First-principles data

Formula & Space group & Case & Theory & Remark & Result \\
\hline
Ni(dmap)2 adsorbed on Al-terminated Ni2Al3(10-11) & - & dmap: 1-dimethylamino-2-propoxide & RPBE//rev-vdW-DF2 & the same calculation in rev-vdW-DF2 missed its lab check on binding energies & harmonic free energy of adsorption at 10 Pa (200 °C) -1.94 eV; harmonic free energy of adsorption at 10 Pa (300 °C) -1.64 eV; harmonic free energy of adsorption at 10 Pa (400 °C) -1.34 eV \\
reactant complex of the gas-phase oxidative addition Ir(Me-amd)(CO) + CH3CH2I → Ir(Me-amd)(C2H5)I(CO) & - & singlet; Me-amd: N,N'-dimethylacetamidinate & PBE0-D3(BJ)//ωB97X-D3(BJ) & not checked against measurements & enthalpy at 298 K relative to the separated reactants -142.3 kJ/mol \\
mixed adlayer of H$_{2}$S, SH and H on sphalerite-structure ZnS(110), formed by adsorbing one molecule per top-layer Zn and dissociating a third of the molecules & - & band of the rock of SH2 bonded to Zn (mixed with the wag of SH2 bonded to Zn; the lower in wavenumber of 2 such; 2 modes per cell) at the reacting site before the step S-H* + HfCl4 → S-HfCl3* + HCl, 1.2 nm² cell & r2SCAN+rVV10 & - & harmonic wavenumber of the band's lowest mode 586 cm-1; harmonic wavenumber of the band's highest mode 596 cm-1 \\
MoSi$_{2}$ (molybdenum silicide) & - & [1-10]-oriented step edge on the (110) face, C11b structure, unreconstructed, one layer high, from the vicinal (3 3 -2) surface with terraces 11.7 Å wide, second lowest-energy edge termination in PBEsol at midway chemical potentials, whose least coordinated atom is Si with 5 neighbours, stoichiometric & GGA-PBEsol & such dipoles came out smaller than the few measured ones & step dipole moment per period (positive if it lowers the work function) -0.240 D \\
4H-SiC & - & ($\mathrm{C_{Si}}$ + $\mathrm{Mg_{Si}}$) complex, 4H polytype, charge 0, spin 1, on the hexagonal site of Si and the quasi-cubic site of Si, about C1 symmetry, nucleus: Si with 4 C at 1.85 to 1.88 Å, 1.85 Å from the atom with the most spin & DD-PBE0 on HSE06 geometries & the ground state is unsure & net spin on the atom (in its Voronoi cell) 0.017 electrons \\
the reaction AlH2(CH3O)* → AlH2* + CH3O* on Al-terminated D023-ZrAl3(110) & - & - & rev-vdW-DF2 & - & Al-O distance in the transition state (breaking bond) 2.36 Å; magnitude of the transition state's imaginary frequency (rigid slab) 183 cm-1; net Bader charge on the adsorbate in the transition state -1.30 e; zero-point correction to the forward barrier -0.02 eV \\
wurtzite ZnO & P6$_{3}$mc, no. 186 & ($\mathrm{Ag_{Zn}}$ + $\mathrm{S_{O}}$) complex, charge 0, spin 1/2, about C3v symmetry & PBEsol on HSE06 geometries & - & net spin on all the Ag atoms 0.30 electrons; net spin on all the O atoms 0.36 electrons; net spin on all the S atoms 0.28 electrons; net spin on all the Zn atoms 0.07 electrons \\
HfZrO$_{4}$ (hafnium zirconium oxide) & Pc, no. 7 & $\mathrm{Ti_{Hf}}$ center, net spin 2 μB at charge +2 and 1 μB at charge +1 & HISS & the same atoms are lower as another defect; such values missed their lab check & relaxation energy (charge +2, from the geometry of charge +1) 1.45 eV; Huang Rhys factor (charge +2, from the geometry of charge +1) 37; effective phonon energy (charge +2, along the +2/+1 configuration coordinate) 34 meV; relaxation energy (charge +1, from the geometry of charge +2) 1.48 eV; Huang Rhys factor (charge +1, from the geometry of charge +2) 37; effective phonon energy (charge +1, along the +2/+1 configuration coordinate) 35 meV \\
amorphous oxide with a metal composition of In:Ga:Zn = 10:1:1 & - & O atom (neighbours In at 2.09 Å (which has 4 O), In at 2.11 Å (6 O), In at 2.14 Å (5 O); 2.74 Å from the defect) at interstitial H (charge -1; as H on metal; nearest metals In at 1.7 Å, In at 2.0 Å, In at 3.1 Å, In at 3.5 Å and Ga at 3.7 Å) & HSE06 ΔSCF on r2SCAN geometries & not checked against measurements; a learned potential made the glass; usually not the lowest form at this charge; without the cell's charged background, about 0.2 eV higher per unit of positive charge & core-level O 1s binding-energy shift (relative to its element's mean in the defect-free film) -0.39 eV \\
one N atom replacing one O atom in amorphous Ga-Zn oxide (Ga:Zn atomic ratio 1:1) & - & - & HSE & a learned potential made the glass; not checked against measurements, and a related check on crystals missed & standard deviation over sites of the reaction energy of filling the O vacancy (from ½N2, charge 0 when empty and -1 when filled, Fermi level at the conduction band minimum) 0.58 eV; standard deviation over sites of the reaction energy of filling the O vacancy (from ½N2, charge +2 when empty and -1 when filled, Fermi level at the conduction band minimum) 0.81 eV \\
elementary step Al(C$_{2}$H$_{5}$)(dmap)(ads) → Al(C$_{2}$H$_{5}$)(ads) + dmap(ads) on NiAl(100) with Al termination & - & dmap: 1-dimethylamino-2-propoxide & r2SCAN+rVV10//rev-vdW-DF2 & this method puts whole depositions too far uphill & reaction energy (each species adsorbed separately) -0.29 eV \\
amorphous In-Ga-Zn oxide (In:Ga:Zn = 1:4:1) & - & O atom (neighbours Ga at 1.86 Å (which has 3 O), Zn at 2.00 Å (4 O), Zn at 2.05 Å (5 O), In at 2.13 Å (5 O); 3.58 Å from the defect) at an O vacancy holding one H (charge 0; as H on metal; the missing O was bonded to 1 In and 2 Ga; nearest metals Ga at 1.7 Å, Ga at 1.9 Å, In at 2.4 Å, Ga at 3.4 Å and Zn at 3.5 Å) & LAK on r2SCAN geometries & not checked against measurements; a learned potential made the glass; it may ionize in a larger cell; this form is never the stable one in HSE06 & isotropic ¹⁷O hyperfine coupling -72.5 MHz; principal ¹⁷O hyperfine value (smallest in size) -63.3 MHz; principal ¹⁷O hyperfine value (middle in size) -63.4 MHz; principal ¹⁷O hyperfine value (largest in size) -90.8 MHz \\
second intermediate in the aqueous cleavage of the Si-C bond of Si(OH)2F-CH3 (a cluster model of a low-k organosilicate) by two HF & - & 3 further explicit waters, etchant at 1 mol/L, its parts already together, associative path; at this point: adduct & ωB97M-V/SMD//B3LYP-D4 & - & Si-C Wiberg bond order (bond to the leaving group) 0.74; intrinsic atomic orbital charge on the central Si 1.87 e; intrinsic atomic orbital charge on the leaving C -0.92 e \\
α-Al$_{2}$O$_{3}$ & - & ($\mathrm{Ge_{Al}}$ + $\mathrm{La_{Al}}$) complex, charge 0, spin 1/2, about C1 symmetry, nucleus: O with 3 Al at 1.87 to 2.00 Å and 1 Ge at 2.15 Å, 2.15 Å from the atom with the most spin & r2SCAN on HSE06 geometries & this charge is never the stable one & quadrupole coupling eQVzz/h of ¹⁷O 2.15 MHz; net spin on the atom (in its Voronoi cell) 0.053 electrons \\
a-GaZnO (Ga:Zn = 1:5) & - & 11 O atoms (those within 4 Å of the defect) at an O vacancy (charge 0; the missing O was bonded to 4 Zn; nearest metals Zn at 1.6 Å, Zn at 1.7 Å, Zn at 1.7 Å, Zn at 2.0 Å and Zn at 3.1 Å) & r²SCAN & not checked against measurements; a learned potential made the glass & mean initial-state O 1s binding-energy shift (relative to the same atoms without the defect) 0.04 eV \\
N on O's site near the interface of amorphous Al2O3 on amorphous InGaZnO4 & - & 1.4 Å into the amorphous Al2O3 from interface 2, at a site bonded to 3 Al & TASK & one site in one model; shallow levels aren't counted; includes a wider rearrangement of the stack; a more oxidized form may be more stable; a charge that is stable in HSE06 wasn't tried in r2SCAN & stable charge with the Fermi level at the VBM of amorphous InGaZnO4 5 e; stable charge with the Fermi level at the CBM of amorphous InGaZnO4 -1 e \\
non-crystalline In$_{2}$O$_{3}$ & - & In atom (bonded to 6 O; 3.95 Å from the defect) at an O vacancy with one H 2.5 Å away (charge -1; as H on metal; the missing O was bonded to 3 In; the metals nearest to the vacant site are In at 1.7 Å, In at 2.0 Å, In at 2.5 Å, In at 3.3 Å and In at 4.0 Å) & LAK on r2SCAN geometries & such values missed their lab check, which had only other elements; a learned potential made the glass; it may ionize in a larger cell; metals trap two of the electrons, and in HSE06 such forms are almost never as stable as charge +1 & quadrupole coupling C_Q of ¹¹⁵In -179 MHz \\
a-GaZnO (Ga:Zn = 1:2) & - & O atom (neighbours Ga at 1.86 Å (which has 4 O), Ga at 1.91 Å (5 O), Zn at 1.94 Å (4 O)), defect-free, quenched sample 6, 1 eV broadening, energy scale calibrated to ZnO's measured peak & LAK with a full core hole on r2SCAN geometries & such values missed their lab check; a learned potential made the glass & onset of the O K-edge absorption (where the cross-section reaches 0.25 Mb) 532.60 eV; centroid of the O K-edge absorption (over 528 to 548 eV) 538.64 eV; peak energy of the O K-edge absorption (1st of 2 peaks) 534.8 eV; peak energy of the O K-edge absorption (2nd of 2 peaks) 536.9 eV \\
reaction SiH4* → SiH3* + H* on Si-terminated PtSi(011) (axes b < a < c) precovered with 3.8 CH3 per nm² & - & 1.58 nm² cell & harmonic transition-state theory on RPBE//rev-vdW-DF2 & the reactant is unbound in this method, so this means little & log10 of the forward rate constant in s⁻¹ (200 °C) 3.7; log10 of the forward rate constant in s⁻¹ (300 °C) 5.0; log10 of the forward rate constant in s⁻¹ (400 °C) 5.9 \\
pristine (111) facet of Pt & - & ordered monolayer of the phosphonic acid C7H9O3P (R-PO(OH)2 → RPO3H* + ½ H2, R = benzyl), 5 molecules per nm², 2 per cell & optB88-vdW on rev-vdW-DF2 geometries & this kind of calculation missed its lab check; such changes were mostly too negative; noisy by about 0.05 eV & change in work function on coating -1.87 eV \\
freestanding (001)-oriented monoclinic ZrO$_{2}$ (P21/c) thin film with a thickness of 6 cation layers & - & 2×1 cell, bare, doped with 1 Sn for Zr per 54 Å² cell, dopants in the outermost cation layer & r2SCAN+rVV10 & not checked against measurements & mean effective coordination number of Sn 4.8; mean bond length of Sn 2.029 Å; mean Bader charge of Sn 2.45 e; mean change in the bond vectors far from the dopants 0.01 Å \\
HfSi$_{2}$ (hafnium silicide) & Cmcm, no. 63 & (110)-oriented surface, C49 structure, axes c < a < b, 17.7 Å slab, cut between atomic planes 0.70 Å apart, with Si outermost on both sides, reconstructed in a cell of 3.64 × 15.05 Å, on one of the slab's two faces, for the Hf atom 1.41 Å below the outermost atom & r²SCAN & r2SCAN probably overstates the clean faces' magnetism; may depend on the slab's thickness; the slab may have begun to change phase, so it may depend on the thickness & Bader charge 1.32 e; shortest Hf-Si distance 2.688 Å; atomic magnetic moment 0.07 μB \\
low-cristobalite SiO$_{2}$(101) carrying 4.9 single (Q³) SiOH groups per 100 Å² & - & reaction O-SnBr3* + H2O → O-SnBr2(OH)* + HBr (co-reactant's ligand exchange; following O-H* + SnBr4 → O-SnBr3* + HBr; the grafted Sn is bonded to one O of the surface), 1.63 nm² cell & transition-state theory on RPBE//r2SCAN+rVV10 & r2SCAN+rVV10 missed its lab check on barriers & log10 of the rate of crossing the barrier in s⁻¹ (from the gas at 1 Torr, per free site, 100 °C) -8.2; log10 of the rate of crossing the barrier in s⁻¹ (from the gas at 1 Torr, per free site, 200 °C) -6.4; log10 of the rate of crossing the barrier in s⁻¹ (from the gas at 1 Torr, per free site, 300 °C) -5.2; log10 of the rate of crossing the barrier in s⁻¹ (from the gas at 1 Torr, per free site, 400 °C) -4.4; log10 of the rate constant of crossing the barrier in s⁻¹ (from the adsorbed state, 100 °C) 0.0; log10 of the rate constant of crossing the barrier in s⁻¹ (from the adsorbed state, 200 °C) 2.5 \\
polar Pca2₁ HfO$_{2}$ containing Ba on 6.25% of cation sites together with compensating O-site vacancies on 3.12% of O sites & - & clamped to the polar phase's (001) plane at +2% biaxial strain, in its own lowest orientation, one quasi-random Hf30Ba2O62 cell & r2SCAN+rVV10 & - & effective coordination number of Ba 6.7; mean bond length of Ba 2.615 Å; effective coordination number of Hf 6.4; mean bond length of Hf 2.129 Å; effective coordination number of O 3.2; mean bond length of O 2.130 Å \\
B-Nb$_{2}$O$_{5}$ & C2/c, no. 15 & $\mathrm{Rh_{Nb}}$ center & r2SCAN with HSE06 band edges & a further charge may be stable & highest stable charge 2 e; lowest stable charge -2 e \\
adsorbed Rh monomer on the clean (001) surface of beta-Mo$_{2}$N & - & - & transition-state theory on rev-vdW-DF2 & the same calculation in r2SCAN+rVV10 missed its lab check on barriers & rate per path of hopping in the easiest direction (25 °C) 7.9e-07 s⁻¹; rate per path of hopping in the easiest direction (100 °C) 0.0035 s⁻¹; rate per path of hopping in the easiest direction (250 °C) 51 s⁻¹; rate per path of hopping in the easiest direction (400 °C) 10000 s⁻¹ \\
amorphous oxide with a metal composition of In:Ga:Zn = 1:1:2 & - & O atom (neighbours Zn at 1.86 Å (which has 3 O), Ga at 1.87 Å (4 O), Ga at 1.89 Å (4 O); 3.33 Å from the defect) at an O vacancy (charge +2; the missing O was bonded to 2 In and 1 Ga; nearest metals In at 2.3 Å, In at 2.3 Å, Ga at 3.2 Å, Ga at 3.3 Å and Ga at 3.3 Å) & r²SCAN & not checked against measurements; a learned potential made the glass; includes a lasting rearrangement of the glass; without the cell's charged background, about 0.2 eV higher per unit of positive charge; with the core hole its sign may differ & initial-state O 1s binding-energy shift (relative to its element's mean in the defect-free film) 0.74 eV; initial-state O 1s binding-energy shift (relative to the same atom without the defect) 0.85 eV \\
Al & Fm-3m, no. 225 & randomly distributed substitutional Sb on Al sites, 12.0 per 100 lattice sites & GGA-PBEsol & a cell changed shape, which a film might not allow & typical distance from Sb to the nearest Sb 3.28 Å; typical distance from Sb to the nearest Al 2.87 Å; typical distance from Al to the nearest Al 2.78 Å \\
H at an interstitial site near the interface between the MoS$_{2}$ monolayer and its amorphous SiO$_{2}$ overlayer & - & 0.4 Å into the monolayer MoS2 from interface 2, bonded to 1 O at charge +1, bonded to 1 S at charge -1 & HSE06+D3(BJ) & one site in one model; a metastable level; includes a wider rearrangement of the stack; this method missed its lab check & transition level above valence band of monolayer MoS2 (+1/0) 1.93 eV; transition level below conduction band of monolayer MoS2 (+1/0) 0.19 eV; transition level above valence band of amorphous SiO2 (+1/0) 4.71 eV; transition level below conduction band of amorphous SiO2 (+1/0) 2.76 eV \\
bismuth- and fluorine-doped TiO$_{2}$ anatase (1 Bi in place of titanium and 1 F in place of oxygen in 16 formula units) & - & lowest arrangement found, stress-free, space group P1, the ideal anatase cell's axes a ≤ b & LDA & not checked against measurements; functionals give different space groups & lattice constant a 3.748 Å; lattice constant b 3.762 Å; lattice constant c 9.794 Å; volume per formula unit 34.52 Å³; largest deviation of a cell angle from 90° 0.1 degrees \\
a-InGaO (In:Ga = 1:2) & - & In atom (with a share of the trapped electrons; neighbours O at 2.12, 2.21, 2.23, 2.34 and 2.41 Å; nearest metal In at 2.78 Å; 2.61 Å from the defect) at interstitial H (charge -1; as a hydroxyl; nearest metals Ga at 2.4 Å, Ga at 2.6 Å, In at 2.6 Å, Ga at 2.7 Å and In at 3.0 Å) & r²SCAN & such values missed their lab check, which had only other elements; a learned potential made the glass; metals trap two of the electrons, and in HSE06 such forms are almost never as stable as charge +1 & quadrupole coupling C_Q of ¹¹⁵In 283 MHz; field-gradient asymmetry η 0.76 \\
germanium (100)-(2×1) surface with one OH group and one hydrogen atom per dimer and the groups lined up on one side of the row & - & band of the Ge-O stretch of OH bonded to Ge (3 modes per cell) at the reacting site before the step O-H* + MoO2Cl2 → O-MoO2Cl* + HCl, 1.3 nm² cell & GGA-PBEsol & not checked against measurements; rough, from few k-points & infrared intensity (per cell, summed over both in-plane directions) 100 km/mol \\